Calculated properties

hexagonal lanthana, N substitutional on O (N$_{\mathrm{O}}$), spin magnetic moments of 1 and 0 μB in charge states 0 and -1, respectively
functional: DFT-HSE06
mass-weighted structural difference ΔQ = (Σ m$_{i}$ ΔR_i²)^½ between charge states 0 and -1: 2.88 amu^½ Å
maximum atomic displacement between charge states 0 and -1: 0.08 Å

α-quartz SiO2 [P3221], P on Si's site next to a vacancy of Si, net spin 0 μB at charge -1 and 1 μB at charge -2
functional: DD-r²SCAN
remark: one charge is never the lowest (negative U)
mass-weighted structural difference ΔQ = (Σ m$_{i}$ ΔR_i²)^½ between charge states -1 and -2: 10.53 amu^½ Å
maximum atomic displacement between charge states -1 and -2: 1.40 Å

zinc-blende GaAs [F-43m], S on As's site next to interstitial H, net spin 0 μB at charge +2 and 1 μB at charge +1, in a metastable form at charge +2
functional: DFT-r2SCAN
remark: one charge is never the lowest (negative U); the pair isn't bound at some charges
mass-weighted structural difference ΔQ = (Σ m$_{i}$ ΔR_i²)^½ between charge states +2 and +1: 3.46 amu^½ Å
maximum atomic displacement between charge states +2 and +1: 0.34 Å

wurtzite GaN [P63mc], Li on Ga's site next to O on N's site, net spin 1 μB at charge 0 and 0 μB at charge -1
functional: DD-r²SCAN
mass-weighted structural difference ΔQ = (Σ m$_{i}$ ΔR_i²)^½ between charge states 0 and -1: 1.90 amu^½ Å
maximum atomic displacement between charge states 0 and -1: 0.27 Å

α-Al2O3 [R-3c], Si on Al's site next to interstitial H, net spin 0 μB at charge 0 and 1 μB at charge -1
functional: DFT-r2SCAN
mass-weighted structural difference ΔQ = (Σ m$_{i}$ ΔR_i²)^½ between charge states 0 and -1: 1.64 amu^½ Å
maximum atomic displacement between charge states 0 and -1: 0.14 Å

Cu on In's site near the interface of amorphous HfO2 on amorphous In3GaZn2O8, 0.6 Å into the amorphous In3GaZn2O8 from interface 2, at a site bonded to 6 O
functional: DFT-HSE06
remark: one site in one model; includes a wider rearrangement of the stack; involves a charge at which the stack's own anions bond to each other; not converged with the cell's size; includes rebonding
mass-weighted atomic displacement on charge capture or emission, ΔQ (+1/0): 23.4 amu^½ Å

calcium fluoride [No. 225], Y substitutional on Ca (Y$_{\mathrm{Ca}}$), spin magnetic moments of 0 and 1 μB in charge states +1 and 0, respectively
functional: HISS
remark: one charge is never the lowest (negative U)
mass-weighted structural difference ΔQ = (Σ m$_{i}$ ΔR_i²)^½ between charge states +1 and 0: 2.63 amu^½ Å
maximum atomic displacement between charge states +1 and 0: 0.18 Å

3C-silicon carbide [No. 216], N at an interstitial site (N$_{\mathrm{i}}$), spin magnetic moments of 1 and 0 μB in charge states 0 and -1, respectively
functional: DFT-r2SCAN
remark: one charge would lose its carrier to a band
mass-weighted structural difference ΔQ = (Σ m$_{i}$ ΔR_i²)^½ between charge states 0 and -1: 3.17 amu^½ Å
maximum atomic displacement between charge states 0 and -1: 0.42 Å

BN [F-43m], Mg on B's site, net spin 1 μB at charge 0 and 0 μB at charge -1
functional: DFT-HSE06
mass-weighted structural difference ΔQ = (Σ m$_{i}$ ΔR_i²)^½ between charge states 0 and -1: 0.43 amu^½ Å
maximum atomic displacement between charge states 0 and -1: 0.06 Å

Zn substituting for Hf near the a-HfO$_{2}$/a-InGaZnO$_{4}$ interface, 2.6 Å from interface 2 in a-HfO$_{2}$, coordinated by 6 O
functional: DFT-HSE06
remark: one site in one model; includes a wider rearrangement of the stack; involves a charge at which the stack's own anions bond to each other; not converged with the cell's size; this method missed its lab check; includes rebonding
mass-weighted atomic displacement on charge capture or emission, ΔQ (+1/-2): 22.2 amu^½ Å

zinc-blende gallium phosphide [No. 216], Ge substitutional on P (Ge$_{\mathrm{P}}$), spin magnetic moments of 1 and 0 μB in charge states 0 and -1, respectively
functional: DFT-HSE06
mass-weighted structural difference ΔQ = (Σ m$_{i}$ ΔR_i²)^½ between charge states 0 and -1: 1.65 amu^½ Å
maximum atomic displacement between charge states 0 and -1: 0.09 Å

As on Ga's site near the interface of HfO2 on GaAs(110), 4.9 Å into the GaAs from interface 2, the lower (110) face of GaAs against HfO2, at a site bonded to 4 As
functional: DFT-HSE06
remark: one site in one model; this method missed its lab check; includes rebonding
mass-weighted atomic displacement on charge capture or emission, ΔQ (0/-2): 14.5 amu^½ Å

rutile titanium dioxide, Cr substitutional on Ti (Cr$_{\mathrm{Ti}}$), spin magnetic moments of 2 and 3 μB in charge states 0 and -1, respectively
functional: DFT-r2SCAN
remark: depends on the cell's size
mass-weighted structural difference ΔQ = (Σ m$_{i}$ ΔR_i²)^½ between charge states 0 and -1: 2.34 amu^½ Å
maximum atomic displacement between charge states 0 and -1: 0.12 Å

rutile tin dioxide, S substitutional on O (S$_{\mathrm{O}}$), spin magnetic moments of 1 and 0 μB in charge states +1 and 0, respectively
functional: HISS
remark: one charge is never the lowest (negative U)
mass-weighted structural difference ΔQ = (Σ m$_{i}$ ΔR_i²)^½ between charge states +1 and 0: 2.88 amu^½ Å
maximum atomic displacement between charge states +1 and 0: 0.29 Å

monoclinic gallium(III) oxide, H at an interstitial site next to a S substitutional on O (H$_{\mathrm{i}}$–S$_{\mathrm{O}}$), O site with Ga coordination number 3 and average bond distance 1.91 Å, supercell moment 0 μB for charge +3, 1 μB for charge +2
functional: DFT-r2SCAN
remark: one charge is never the lowest (negative U); the pair isn't bound at some charges
mass-weighted structural difference ΔQ = (Σ m$_{i}$ ΔR_i²)^½ between charge states +3 and +2: 5.64 amu^½ Å
maximum atomic displacement between charge states +3 and +2: 0.83 Å

quartz-type germania, P substitutional on Ge (P$_{\mathrm{Ge}}$), spin magnetic moments of 1 and 0 μB in charge states 0 and -1, respectively
functional: DD-r²SCAN
remark: one charge is never the lowest (negative U)
mass-weighted structural difference ΔQ = (Σ m$_{i}$ ΔR_i²)^½ between charge states 0 and -1: 3.69 amu^½ Å
maximum atomic displacement between charge states 0 and -1: 0.31 Å

monoclinic ZrO2 [P21/c], C on O's site, on the O site with 3 Zr neighbours at a mean 2.09 Å, net spin 1 μB at charge +5 and 0 μB at charge +4, in a metastable form at charge +5
functional: HISS
remark: it has rearranged away from the named sites; one charge is never the lowest (negative U)
mass-weighted structural difference ΔQ = (Σ m$_{i}$ ΔR_i²)^½ between charge states +5 and +4: 4.47 amu^½ Å
maximum atomic displacement between charge states +5 and +4: 0.63 Å

c-silicon, F at an interstitial site next to a substitutional Pt impurity (F$_{\mathrm{i}}$–Pt$_{\mathrm{Si}}$), spin-polarized, total moment 0 μB at charge state +1 and 1 μB at charge state 0, not the lowest-energy structure but a metastable one at charge state +1
functional: HISS
mass-weighted structural difference ΔQ = (Σ m$_{i}$ ΔR_i²)^½ between charge states +1 and 0: 1.60 amu^½ Å
maximum atomic displacement between charge states +1 and 0: 0.10 Å

c-indium(III) oxide, In vacancy next to a N substitutional on O (V$_{\mathrm{In}}$–N$_{\mathrm{O}}$), In site with O coordination number 6 and average bond distance 2.19 Å, supercell moment 0 μB for charge +2, 1 μB for charge +1
functional: DFT-HSE06
remark: it has rearranged away from the named sites; one charge is never the lowest (negative U)
mass-weighted structural difference ΔQ = (Σ m$_{i}$ ΔR_i²)^½ between charge states +2 and +1: 3.04 amu^½ Å
maximum atomic displacement between charge states +2 and +1: 0.25 Å

baddeleyite-type hafnia, F substitutional on O next to a Ba substitutional on Hf (F$_{\mathrm{O}}$–Ba$_{\mathrm{Hf}}$), O site with Hf coordination number 3 and average bond distance 2.08 Å, supercell moment 1 μB for charge 0, 0 μB for charge -1
functional: DFT-HSE06
remark: one charge is never the lowest (negative U)
mass-weighted structural difference ΔQ = (Σ m$_{i}$ ΔR_i²)^½ between charge states 0 and -1: 4.90 amu^½ Å
maximum atomic displacement between charge states 0 and -1: 0.29 Å

wurtzite aluminum nitride, Li substitutional on Al (Li$_{\mathrm{Al}}$), spin-polarized, total moment 3 μB at charge state +1 and 2 μB at charge state 0, not the lowest-energy structure but a metastable one at charge state 0
functional: DFT-HSE06
remark: the spin is unsure
mass-weighted structural difference ΔQ = (Σ m$_{i}$ ΔR_i²)^½ between charge states +1 and 0: 1.26 amu^½ Å
maximum atomic displacement between charge states +1 and 0: 0.19 Å

O dangling bond with two Hf back bonds close to the interface of amorphous HfO$_{2}$ on monolayer WS$_{2}$, a-HfO$_{2}$ side of interface 1, d = 1.2 Å
functional: HSE06+D3(BJ)
remark: one site in one model; one charge is only metastable; the glass itself may hold the carrier; this method missed its lab check; includes rebonding
mass-weighted atomic displacement on charge capture or emission, ΔQ (0/-1): 9.1 amu^½ Å

hafnon (hafnium silicate), Co substitutional on Hf (Co$_{\mathrm{Hf}}$), spin magnetic moments of 4 and 3 μB in charge states -1 and -2, respectively
functional: DD-r²SCAN
mass-weighted structural difference ΔQ = (Σ m$_{i}$ ΔR_i²)^½ between charge states -1 and -2: 2.29 amu^½ Å
maximum atomic displacement between charge states -1 and -2: 0.17 Å

rhombohedral perovskite LAO, O vacancy (V$_{\mathrm{O}}$), spin magnetic moments of 1 and 0 μB in charge states +1 and 0, respectively
functional: DD-r²SCAN
mass-weighted structural difference ΔQ = (Σ m$_{i}$ ΔR_i²)^½ between charge states +1 and 0: 1.97 amu^½ Å
maximum atomic displacement between charge states +1 and 0: 0.09 Å

beta-silicon nitride [No. 176], H at an interstitial site next to H at an interstitial site (H$_{\mathrm{i}}$–H$_{\mathrm{i}}$), spin magnetic moments of 0 and 1 μB in charge states +2 and +1, respectively
functional: HISS
remark: one charge is never the lowest (negative U); the pair isn't bound at some charges
mass-weighted structural difference ΔQ = (Σ m$_{i}$ ΔR_i²)^½ between charge states +2 and +1: 1.95 amu^½ Å
maximum atomic displacement between charge states +2 and +1: 1.43 Å

cubic diamond (carbon), substitutional W impurity (W$_{\mathrm{C}}$), spin magnetic moments of 0 and 1 μB in charge states +2 and +1, respectively
functional: DD-r²SCAN
mass-weighted structural difference ΔQ = (Σ m$_{i}$ ΔR_i²)^½ between charge states +2 and +1: 7.16 amu^½ Å
maximum atomic displacement between charge states +2 and +1: 0.50 Å

an O vacancy near the interface of HfO2/SiO2 on Si(001) (model 2), 0.3 Å into the amorphous HfO2 from interface 3, the second interface of SiO2 with HfO2, at a site bonded to 3 Hf
functional: DFT-HSE06
remark: one site in one model; one charge is only metastable; the glass itself may hold the carrier; the defect moves or rebonds away from this site; not converged with the cell's size; a lower structure may be missing; this method missed its lab check; includes rebonding
mass-weighted atomic displacement on charge capture or emission, ΔQ (+2/0): 25.6 amu^½ Å

N substituting for O near the a-Al$_{2}$O$_{3}$/a-InGaZnO$_{4}$ interface, 1.4 Å from interface 2 in a-Al$_{2}$O$_{3}$, coordinated by 3 Al
functional: DFT-HSE06
remark: one site in one model; a metastable level; the glass itself may hold the carrier; this method missed its lab check; includes rebonding
mass-weighted atomic displacement on charge capture or emission, ΔQ (+1/0): 12.2 amu^½ Å

wurtzite zinc oxide [No. 186], H at an interstitial site next to a F substitutional on O (H$_{\mathrm{i}}$–F$_{\mathrm{O}}$), spin magnetic moments of 1 and 0 μB in charge states +1 and 0, respectively
functional: DD-r²SCAN
remark: one charge is never the lowest (negative U); the pair isn't bound at some charges
mass-weighted structural difference ΔQ = (Σ m$_{i}$ ΔR_i²)^½ between charge states +1 and 0: 5.25 amu^½ Å
maximum atomic displacement between charge states +1 and 0: 1.02 Å

B3 aluminum arsenide, Al vacancy (V$_{\mathrm{Al}}$), spin-polarized, total moment 2 μB at charge state +1 and 3 μB at charge state 0, not the lowest-energy structure but a metastable one at charge state +1
functional: DFT-HSE06
remark: the same atoms are lower as another defect; may be a broken-symmetry spin state; the spin is unsure
mass-weighted structural difference ΔQ = (Σ m$_{i}$ ΔR_i²)^½ between charge states +1 and 0: 3.77 amu^½ Å
maximum atomic displacement between charge states +1 and 0: 0.21 Å

MgO [Fm-3m], Sn on Mg's site, net spin 1 μB at charge +1 and 0 μB at charge 0
functional: DFT-r2SCAN
remark: one charge is never the lowest (negative U)
mass-weighted structural difference ΔQ = (Σ m$_{i}$ ΔR_i²)^½ between charge states +1 and 0: 1.22 amu^½ Å
maximum atomic displacement between charge states +1 and 0: 0.11 Å

Zn substituting for Al near the a-Al$_{2}$O$_{3}$/a-InGa$_{3}$Zn$_{2}$O$_{8}$ interface, 0.2 Å from interface 1 in a-InGa$_{3}$Zn$_{2}$O$_{8}$, coordinated by 5 O
functional: DFT-HSE06
remark: one site in one model; a metastable level; involves a charge at which the stack's own anions bond to each other; this method missed its lab check; includes rebonding
mass-weighted atomic displacement on charge capture or emission, ΔQ (+1/0): 6.7 amu^½ Å